RbCuI2Br6 (space group P-1); r²SCAN+rVV10; electron density of states mass: 3.0 m_e; effective density of conduction states at 300 K: 1.3e+20 per cm³; distance to the next conduction band: 1.92 eV; hole mass: 4.9 m_e; hole density of states mass: 7.4 m_e; effective density of valence states at 300 K: 5e+20 per cm³
Sr2Rh2Ge (space group C2/c); r2SCAN meta-GGA; states at the Fermi level: 0.60 per eV per atom